Within r2SCAN meta-GGA, P_Si–Ga_Si in alpha-quartz SiO₂ (charge state 0) is found to have a QTAIM charge of a single O atom 0.6 Å away from the defect centre of -1.48 e, a Bader charge of one O atom 2.3 Å from the defect center (lower value of the 2 types at that distance) of -1.60 e, a net Bader charge of one oxygen atom located 2.3 Å from the center of the defect, for the higher-valued of 2 kinds of site there of -1.49 e, a QTAIM charge of a single O atom 2.6 Å away from the defect centre of -1.59 e, a QTAIM charge of a single O atom 2.7 Å away from the defect centre of -1.48 e and a QTAIM charge of a single O atom 2.8 Å away from the defect centre of -1.60 e.
atomic P adsorbed on Si-terminated hexagonal MoSi2(10-11) was studied in rev-vdW-DF2, where its sum of net atomic Bader charges over the adsorbate equals -0.86 e, its ΔΦ_ads at an area of 1.07 nm² per adsorbate equals -0.01 eV and its highest unscaled harmonic adsorbate frequency ω_max equals 295 1/cm.
Within DD-r²SCAN, the point defect Cl_C in 4H-SiC (at the h site of C, total magnetic moment 0 μ_B for q = +3 and 1 μ_B for q = +2, metastable configuration for q = +3) (remark: such values missed their lab check) is found to have an emission FWHM at 0 K for electron capture in charge state +3 of 0.26 eV and a PL FWHM (0 K, hole capture, initial charge +2) of 0.47 eV.
the gas-phase dissociative ionization e⁻ + PtMe2 → PtMe + CH3⁺ + 2 e⁻ was studied in B2GP-PLYP-D3(BJ)//ωB97X-D3(BJ) (remark: not checked against measurements; includes a large, rough spin-orbit shift), where its thermochemical threshold Eth(0 K) equals 12.54 eV.
Within optB88-vdW//rev-vdW-DF2, the reaction Ru(cymene)(tmm)* → Ru(cyclo[C(C(CH3)2)CHCHC(CH3)CHCH])(tmm)* + H* on Ru(0001) precovered with 5.0 H per nm² (1.59 nm² cell, cymene: p-cymene, tmm: trimethylenemethane) (remark: the same calculation in rev-vdW-DF2 missed its lab check on clean surfaces' barriers; the search may have missed a lower arrangement of the layer; any barrier to entering the layer is left out) is found to have a transition-state level on the energy profile, with the gas-phase reactant as zero of -1.32 eV.
Within scalar-relativistic MP2, a free pair of neutral cesium and mercury atoms (state: lowest found, energy reference: free atoms) (remark: not checked against measurements) is found to have a potential energy of interaction with the atoms 1 Å apart of 376.4 eV, a potential energy of interaction with the atoms 1.1 Å apart of 242.1 eV, a potential energy of interaction with the atoms 1.2 Å apart of 158.4 eV, a potential energy of interaction with the atoms 1.3 Å apart of 105.5 eV, a potential energy of interaction with the atoms 1.4 Å apart of 71.54 eV and a potential energy of interaction with the atoms 1.5 Å apart of 49.22 eV.
splitting of SiH₃OC(CH₃)(CHC(CH₃)(O))* on Co(0001) into co-product adsorbates acetylacetonate (acac*) and SiH₃* (acac: acetylacetonate) was studied in optB88-vdW//rev-vdW-DF2 (remark: not checked against measurements; a lower, chelated state may have been missed), where its reaction energy with each species adsorbed separately equals -1.52 eV.
An O atom (bonded to 3 In and 1 Zn; 2.92 Å from the defect) at an O vacancy holding one H (charge -1; as H on metal; the missing O was bonded to 3 In and 1 Zn; nearest metals In at 1.7 Å, In at 2.3 Å, In at 2.5 Å, In at 2.5 Å and Zn at 3.5 Å) in amorphous In-Zn oxide (In:Zn = 1:1) was studied in r2SCAN meta-GGA (remark: such values missed their lab check; a learned potential made the glass; it may ionize in a larger cell; metals trap two of the electrons, and in HSE06 such forms are almost never as stable as charge +1; the sign means little, as η is near 1), where its oxygen-17 quadrupolar coupling C_Q equals -2.68 MHz and its EFG asymmetry parameter η equals 0.98.
Within HISS, interstitial O₂ in a-Ga₂O₃ (adjacent to a void, where the charge 0 state is a triplet O₂ molecule with no metal bound to either O) (remark: a learned potential made the glass; not checked against measurements, and a related check on crystals missed; one site in one model) is found to have a (0/-2) CTL below the CBM of 1.39 eV, a (0/-1) CTL below the CBM of 1.56 eV and a (-1/-2) CTL below the CBM of 1.23 eV.
a 5-layer stack of WS2 in AbA BcB CaC AcA CbC stacking (sites lettered from the bottom, anions in capitals) was studied in DFT-LDA (remark: not checked against measurements; the LDA lacks long-range dispersion), where its interlayer binding energy Eb per interface equals 12.24 meV/Å².
Within PBE0-D3(BJ)//ωB97X-D3(BJ), dissociative electron capture by gaseous Si₂Cl₆ to give Si(SiCl₃)Cl₂⁻ and atomic chlorine (remark: not checked against measurements) is found to have a thermochemical threshold Eth(0 K) of 1.48 eV.
One H2O molecule in amorphous HfO2 (at one cell's lowest site, centred 2.45 Å from the nearest atom of the undisturbed glass, closest contact H to O 1.56 Å, at rest) was studied in r²SCAN+rVV10 (remark: a learned potential made the glass; for the intact gas, which may also react with the glass), where its highest harmonic vibrational wavenumber of the guest in the rigid glass equals 3680 1/cm, its 2nd highest harmonic frequency from the guest-only partial Hessian equals 2640 1/cm, its 3rd highest harmonic frequency of the guest (host atoms fixed) equals 1560 1/cm, its 4th highest harmonic frequency of the guest (host atoms fixed) equals 1040 1/cm, its 5th highest harmonic frequency of the guest (host atoms fixed) equals 760 1/cm and its 6th highest harmonic frequency of the guest (host atoms fixed) equals 690 1/cm.
Si on Sb's site in zinc-blende GaSb (F-43m) (charge -1) was studied in HSE06 hybrid DFT, where its onsite force constant Φii of the silicon atom along any direction equals 11.3 eV/Å².
gaseous TiCl(OH)2 (name: chlorodihydroxotitanium) was studied in ωB97M-V//ωB97X-D3(BJ) (remark: a ground state's spin is unsure), where its E(anion, optimized) − E(anion, neutral geometry) equals -0.27 eV.
The point defect Li_Ga in α-GaN (charge +1, spin 3/2, about Cs symmetry, nucleus: Ga with 4 N at 1.92 to 1.96 Å, 3.84 Å from the atom with the most spin, mean of 3 alike) was studied in PBEsol on HSE06 geometries (remark: a lower, rearranged state exists; the ground state is unsure), where its nuclear quadrupole coupling constant (NQCC) of gallium-69 equals -10.4 MHz and its net spin within the atom's Voronoi cell equals 0.002 electrons.
SrTiO₃ (perovskite, 8 f.u. cell, 2 Ba in place of Sr) (solid solution modeled by a single SQS, zero applied stress, Cm space group, a ≤ b ≤ c in pseudocubic notation) was studied in DFT (PBEsol) (remark: the same calculation in PBEsol on the r2SCAN+rVV10 structure missed its lab check), where its clamped-ion permittivity ε∞,a equals 6.25, its clamped-ion permittivity along the b axis equals 6.11 and its c-axis electronic dielectric constant equals 6.11.
surface-bound SiH₂N(C(CH₃)(NCH(CH₃)₂))(CH(CH₃)₂) on the Cu(111) slab was studied in rev-vdW-DF2, where its nearest-neighbour N_ads–Cu_surf distance equals 2.10 angstrom, its nearest-neighbour Si_ads–Cu_surf distance equals 2.41 angstrom, its max. C-C bond length (adsorbate) equals 1.53 angstrom, its longest C-N bond length in the adsorbate equals 1.49 angstrom, its N–Si bond distance in the adsorbate equals 1.81 angstrom and its longest Si-H bond length in the adsorbate equals 1.51 angstrom.
The reaction C2H3O2* → C2H3O* + O* at a full inhibitor layer of acetic acid (bound by AcOH → C2H3O2* + ½ H2; 7.4 per nm²) on W (110), bare (1.48 nm² surface unit cell) was studied in optB88-vdW//r²SCAN+rVV10 (remark: r2SCAN+rVV10 missed its lab check on layers' densities and losses), where its ΔE‡ equals 2.17 eV.
Within ωB97M-V/SMD//B3LYP-D4 with 12 explicit outer waters, [MoOF₂(OH)(H₂O)₂]⁰(aq) (geometry: octahedral, multiplicity: 2) is found to have a net intrinsic atomic orbital charge of the outer-sphere water molecules of 0.23 e.
Within LAK on r²SCAN geometries, an O atom (bonded to 1 In and 2 Ga; 3.10 Å from the defect) at interstitial H (charge -1; as H on metal; nearest metals Ga at 1.6 Å, Zn at 1.8 Å, Ga at 3.0 Å, Zn at 3.2 Å and Ga at 3.3 Å) in low-density a-InGaZnO₄ model with ρ = 5.24 g·cm⁻³ (remark: such values missed their lab check; a learned potential made the glass; usually not the lowest form at this charge) is found to have an oxygen-17 quadrupolar coupling C_Q of 4.33 MHz.
Within ωB97X-D3(BJ), the Mo(C₂H₅)Cl₄···Zn(C₂H₅)Cl product complex formed by gas-phase ligand exchange between MoCl₅ and Zn(C₂H₅)₂ (multiplicity: doublet) is found to have a length of the Mo–Cl bond that is cleaved in the reaction of 2.52 angstrom, a Mayer bond order of the reaction's scissile Mo–Cl bond of 0.70, a length of the Zn–C bond that is cleaved in the reaction of 4.24 angstrom, a Mayer bond order of the reaction's scissile Zn–C bond of 0.00, a distance between the Mo and C atoms that become bonded in the reaction of 2.13 angstrom and a Mo–C Mayer BO (bond made in the reaction) of 0.99.
Within binary-encounter-Bethe (BEB) theory on Hartree-Fock orbitals with an ωB97M-V threshold, gaseous SeHCl (name: chlorohydridoselenium) (remark: not checked against measurements) is found to have an electron-impact ionisation rate coefficient for Maxwellian electrons at kT = 2 eV of 2.7e-16 m³/s, an electron-impact ionisation rate coefficient for Maxwellian electrons at kT = 3 eV of 2e-15 m³/s, an electron-impact ionisation rate coefficient for Maxwellian electrons at kT = 5 eV of 1.2e-14 m³/s and an electron-impact ionisation rate coefficient for Maxwellian electrons at kT = 10 eV of 6e-14 m³/s.
a free pair of neutral germanium and rhodium atoms (lowest state found, impact parameter b = 0, vs. Ecm) was studied in scalar-relativistic MP2 (remark: not checked against measurements), where its minimum interatomic separation R_min in a collision at 30 eV equals 1.319 angstrom and its minimum interatomic separation R_min in a collision at 100 eV equals 1.092 angstrom.
an O vacancy with added SH near the interface of amorphous Al2O3 on amorphous InGaZnO4 (0.2 Å into the amorphous InGaZnO4 from interface 1) was studied in TASK (remark: one site in one model; a metastable level in HSE06; the glass itself may hold the carrier; the passivant doesn't stay bonded at the defect; the same calculation in HSE06 missed its lab check), where its E(+3/+2) − EV, with EV of amorphous InGaZnO₄ equals 1.69 eV and its E(+2/+1) − EV, with EV of amorphous InGaZnO₄ equals 0.62 eV.
Sc4BCl6 (Pbam) (r2SCAN structure, axes c < a < b) was studied in LAK, where its vF (Fermi-surface average) equals 2.56 ×10⁵ m/s.
Within r²SCAN+rVV10//rev-vdW-DF2, SiClOC(CH₃)(CHC(CH₃)(O))* → acac* + SiCl* on the Si-terminated CoSi₂(111) surface (acac: acetylacetonate) (remark: not checked against measurements) is found to have a reaction energy with each species adsorbed separately of 0.39 eV.
Within r2SCAN meta-GGA, a free-standing (0001) nanofilm (thickness 0.8 nm) of MoP (P6̄m2, hexagonal) (5 atomic layers, Mo-terminated on both sides, ordered F adlayer of 5.5 atoms/nm² on the top surface, T = 300 K, transport along [11̄00]) (remark: not checked against measurements) is found to have a ballistic conductance normalised to width of 6.68 G₀/nm, an area-normalized ballistic conductance of 0.651 ×10¹⁵ S/m², a ballistic conductance per unit area relative to bulk of 1.10 and a σ/σ_bulk in the constant relaxation time approximation with τ = τ_bulk of 0.438.
the reaction Al(N(CH3)2)(CH3)2* → Al(N(CH3)2)(CH3)* + CH3* on Al/Sc-terminated Al3Sc(111) was studied in RPBE//rev-vdW-DF2 (remark: this method puts whole depositions too far uphill), where its reaction energy with each species adsorbed separately equals -0.14 eV.
The model's 3 O atoms bonded to two Ta and one Ti in the amorphous Ta2O5 in a stack of metal-insulator-metal stack (amorphous Ta₂O₅, TiN(001) electrodes, O excess of 5.2 atoms/nm²) was studied in PBEsol on r²SCAN geometries (remark: atoms' shifts narrowly missed their lab check; one small model of the interface; the shift's zero is unsure by a few tenths of an eV), where its mean O 1s binding energy shift in the initial-state approximation, relative to the average binding energy in amorphous Ta₂O₅ at 3–5.5 Å from the metal equals 0.05 eV, its minimum O 1s initial-state CLS with respect to the average line position 3–5.5 Å from the metal in a-Ta₂O₅ equals -0.10 eV and its highest O 1s binding energy shift without final-state screening, with zero at the mean line in amorphous Ta₂O₅ at a distance of 3 to 5.5 Å from the metal equals 0.31 eV.
The reaction Si3H8(g) → Si2H5* + SiH3* (dissociative adsorption) at the two atoms of one dimer (bare Ge and bare Ge) on Cl-terminated Ge(001)-(2×1) except at the reaction site (surface cell area 2.56 nm²) was studied in HSE06-D3(BJ)//r²SCAN+rVV10 with a ωB97M-V cluster correction (remark: not checked against measurements), where its E_ads of the unreacted molecule (negative = bound) equals -0.99 eV.
The reaction Si-N + NH3 → Si-NH2 + H-N of one molecule with one Si-N bond in amorphous Si2N2O (at one 1.76 Å bond picked for a low transition state, with the attacked Si bonded to 2 O and 2 N, and the leaving N to 3 Si at angles of 116° and 130° to the bond, at the transition state) was studied in r²SCAN+rVV10 (remark: a learned potential made the glass), where its q_Bader(attacked Si) equals 3.19 e, its QTAIM charge of the leaving N atom equals -2.24 e, its q_Bader(N of the molecule) equals -1.53 e and its net atomic charge of the transferred H from Bader analysis equals 0.54 e.
The reaction Al(TMEDA)* + 3 F* → Al vacancy + AlF3(TMEDA)(g) (TMEDA = tetramethylethylenediamine) at a top Al atom (originally bonded to 3 O and 3 F) on fluorinated α-Al₂O₃ (0001) surface with an F coverage of 15.3 nm⁻² (surface unit cell of 1.37 nm²) was studied in r²SCAN+rVV10 (remark: not checked against measurements; a state may be metastable), where its desorption energy of the volatile etch product equals 3.01 eV.